{"compound": "KVS2O8", "space_group": "R-3", "system": "neutral S interstitial, 36-atom cell", "method": "SOGGA", "calculated gap between the highest occupied and lowest unoccupied levels [eV]": 0.060}
{"compound": "Ag2HgGeTe4", "space_group": "I-4", "system": "neutral Hg vacancy, 32-atom cell", "method": "LDA", "calculated gap between the highest occupied and lowest unoccupied levels [eV]": 0.000}
{"compound": "ScAlN2", "space_group": "Pm", "system": "Si substitutional on N (site 3 of 6), 1 in 12", "method": "optB86b-vdW", "calculated gap between the highest occupied and lowest unoccupied levels [eV]": 0.000}
{"compound": "minium (Pb3O4)", "system": "P substitutional on Pb (3-fold site), 1 in 12", "method": "r2SCAN+rVV10", "calculated gap between the highest occupied and lowest unoccupied levels [eV]": 0.000}
{"compound": "Zn7S4Te3", "space_group": "R3m", "system": "In substituting for Zn (site 7 of 7), 1 in 21", "method": "PBEsol", "remark": "doubtful: it relaxed to a cell whose proportions differ from the given one's by over 8%", "calculated gap between the highest occupied and lowest unoccupied levels [eV]": 0.000}
{"compound": "K2NiF4-type Ca2SiO4", "system": "Pd substitutional on Ca, 25% Pd", "method": "LDA", "calculated gap between the highest occupied and lowest unoccupied levels [eV]": 1.377}
{"compound": "InGaAl2Sb4", "space_group": "Amm2", "system": "Ge substitutional on Ga (site 2 of 2), 1 in 4", "method": "LDA", "calculated gap between the highest occupied and lowest unoccupied levels [eV]": 0.000}
{"compound": "Ba2Si", "space_group": "P31m", "system": "Bi substitutional on Si (3-fold site), 1 in 9", "method": "LDA", "calculated gap between the highest occupied and lowest unoccupied levels [eV]": 0.000}
{"compound": "cubic antiperovskite Ca3GeO", "space_group": "Pm-3m", "system": "Ba substitutional on Ca, 1 in 21", "method": "r2SCAN", "calculated gap between the highest occupied and lowest unoccupied levels [eV]": 0.140}
{"compound": "Sr2PbSnO6", "space_group": "P21/c", "method": "TASK", "calculated gap between the highest occupied and lowest unoccupied levels [eV]": 1.920}
{"compound": "diamond-cubic Ge", "space_group": "Fd-3m", "system": "Ag substituting for Ge, 1 in 32", "method": "rev-vdW-DF2", "calculated gap between the highest occupied and lowest unoccupied levels [eV]": 0.000}
{"compound": "In2GaAlSb4", "space_group": "Pm", "system": "neutral vacancy on the Sb sublattice (site 7 of 8), 32-atom cell", "method": "HSE06", "calculated gap between the highest occupied and lowest unoccupied levels [eV]": 0.000}
{"compound": "Mn2V2O7", "space_group": "P-1", "system": "neutral V-on-Mn antisite, 66-atom cell", "method": "HSE06", "calculated gap between the highest occupied and lowest unoccupied levels [eV]": 1.090, "total spin moment per cell [μ_B]": 58, "maximum atom-resolved spin moment [μ_B]": 4.329}
{"compound": "AgPb2ClBr4", "space_group": "C2/m", "system": "In substitutional on Pb, 1 in 6", "method": "DD-RSH-CAM", "calculated gap between the highest occupied and lowest unoccupied levels [eV]": 1.334, "total spin moment per cell [μ_B]": 1, "maximum atom-resolved spin moment [μ_B]": 0.370}
{"compound": "Bi2Sb2S3Te3", "system": "nanosheet", "method": "PBEsol", "calculated gap between the highest occupied and lowest unoccupied levels [eV]": 0.127, "calculated widest band gap in the vicinity of the Fermi level [eV]": 0.211}
{"compound": "In3BN4", "space_group": "P63mc", "system": "Ga substituting for B, 16.7% Ga", "method": "PBEsol", "calculated gap between the highest occupied and lowest unoccupied levels [eV]": 0.172}